First-principles data

At the GGA-PBEsol level, the (110) tetragonal RhTaO4 surface (space group I41md, #109) (4.7 Å thin film) shows an electron affinity of 6.25 eV.
When WO3 (P21/c) is measured, the electron affinity is 6.4 eV. At the GGA-PBE level, the (11-20) surface of hexagonal WO3 (space group P6/mmm) (12.3 Å film) shows an electron affinity of 6.26 eV.
At the BLYP level, the (11-20) trigonal Ga3PAsSb surface (space group P3m1, #156) (6.1 Å thin film) shows an electron affinity of 4.25 eV.
According to HSE03, the (101) tetragonal ordered Mg2Si0.5Ge0.5 surface (space group P4/mmm, #123) (3.6 Å thin film) has an electron affinity of 2.54 eV.
At the GGA-PBE level, the (010) orthorhombic SrCaSi surface (space group Pnma, #62) (9.8 Å thin film) shows an electron affinity of 1.40 eV.
At the PBE+D3(BJ) level, an isolated sheet of monoclinic ordered SnS1.5Se0.5 (space group Cm, #8) (2-layer slab) (remark: doubtful) shows an electron affinity of 5.12 eV.
At the PBE0@PBE level, the (10-10) hexagonal CsCaBr3 surface (space group P63/mmc, #194) (20.0 Å thin film) shows an electron affinity of 0.82 eV.
According to PBE+D3(BJ), the (001) orthorhombic BaS2 surface (space group Cmcm, #63) (6.0 Å thin film) has an electron affinity of 2.60 eV.
At the PBE+D3(BJ) level, the (110) surface of chalcopyrite AgInSe2 (space group I-42d) (6.6 Å film) shows an electron affinity of 4.31 eV.
At the GGA-PBE level, the (11-20) surface of Sr2OS (space group R-3m) (5.9 Å film) shows an electron affinity of 1.79 eV.
According to GGA-PBEsol, the (111) cubic PbF2 surface (space group Fm-3m, #225) (17.0 Å thin film) has an electron affinity of 2.46 eV.
According to HSE06@PBE, an isolated sheet of CdI2-type HfS2 (5-layer slab) has an electron affinity of 4.88 eV.